At the DFT (r2SCAN) level, tetragonal Ba3 Mg4 Y1 (P4/mmm) shows an elastic stiffness constant C11 of 29.3 GPa, an elastic stiffness constant C12 of 16.6 GPa, an elastic stiffness constant C13 of 16.4 GPa, an elastic stiffness constant C33 of 31.5 GPa, an elastic stiffness constant C44 of 20.6 GPa and an elastic stiffness constant C66 of 25.6 GPa.
According to r²SCAN+U, orthorhombic Cs1 F6 Fe1 Ga1 (Imma) has a magnetic moment per atom of 0.00 μ_B/atom.
At the r²SCAN+rVV10 level, triclinic C13H13F2IN2 (P-1) shows an energy spacing of the two uppermost valence bands of 0.08 eV.
At the DFT (r2SCAN) level, orthorhombic Ir2 Mg1 Pd1 Y3 Zn2 (Amm2) (remark: metallic, and in good metals electrons carry most of the heat) shows a B/G ratio of 2.98, a vl of 4.19 km/s, a transverse sound velocity of 2.02 km/s, a mean acoustic wave velocity of 2.27 km/s, a TD of 251 K and a κph,min of 0.63 W m⁻¹ K⁻¹.
According to DFT (r2SCAN), trigonal Ag10 Ga1 Mg6 (P-31m) has a lightness (L*) of 89, a colour parameter a* of 2, a colour coordinate b* of -2 and a CIELAB chroma of 3.
At the DFT (r2SCAN) level, hexagonal Au1 C2 Ge1 Zr4 (P-6m2) shows a DOS at EF with SOC of 0.49 per eV per atom.
According to DFT (r2SCAN), hexagonal Pd2 Rh1 Sc3 Sn3 (P-62m) has a heat of formation of -0.92 eV per atom.
According to DFT (r2SCAN), Ca8PdAu2 (C2/m) has an unscreened plasma energy of the conduction electrons of 2.47 eV, a smallest principal value of unscreened ħω_p of 2.18 eV, a lowest bulk plasmon energy of 9.96 eV, a localised surface plasmon Q factor (−ε1/ε2) for 633 nm light of 1.3, a solar absorptance at zero transmittance of 31 % and a T_lum (film thickness 10 nm) of 53 %.
At the DFT (r2SCAN) level, triclinic Fe3 Zn2 (P-1) shows an average Bader charge of Fe of 0.05 e and an average Bader charge of Zn of -0.07 e.
According to DFT (r2SCAN), Nb3Ru3Pd2 (Pmmm) (remark: metallic, and in good metals electrons carry most of the heat) has a B/G ratio of 2.33, a vl of 5.91 km/s, a transverse sound velocity of 3.09 km/s, a mean acoustic wave velocity of 3.45 km/s, a TD of 414 K and a κph,min of 1.1 W m⁻¹ K⁻¹.
At the DFT (r2SCAN) level, orthorhombic Ba8 Ir1 Pd3 (C222) shows a heat of formation of -0.39 eV per atom.
According to DFT (r2SCAN), orthorhombic Ge4 Mg3 Ni4 (Immm) has a 3d orbital population per Ni atom (occupied states) of 8.9, a normalized first moment of the occupied Ni 3d projected density of states about EF of -2.05 eV, a 4s orbital population per Ge atom (occupied states) of 1.6, a normalized first moment of the occupied Ge 4s projected density of states about EF of -9.16 eV, a 4p orbital population per Ge atom (occupied states) of 3.5 and a normalized first moment of the occupied Ge 4p projected density of states about EF of -3.58 eV.
At the hybrid DFT (HSE06) level, CuNiP2O7 (C2) shows a theoretical band gap Eg of 3.50 eV.
According to DFT (r2SCAN), trigonal Ir1 O6 Sc1 Y1 (P-31c) has an average Bader volume per Y atom of 12.8 Å3, an average Bader volume per Sc atom of 8.3 Å3, an average Bader volume per Ir atom of 10.5 Å3 and an average Bader volume per O atom of 13.8 Å3.
At the r²SCAN+rVV10 level, orthorhombic C7H6Cl3NO3 (P2_12_12_1) shows an average Bader volume per C atom of 6.5 Å3, an average Bader volume per H atom of 6.2 Å3, an average Bader volume per O atom of 16.4 Å3, an average Bader volume per N atom of 10.3 Å3 and an average Bader volume per Cl atom of 28.3 Å3.
At the DFT (r2SCAN) level, Sr6CuZn (Amm2) shows a μ0M of 0.001 T and a DOS spin polarization at EF of 4 %.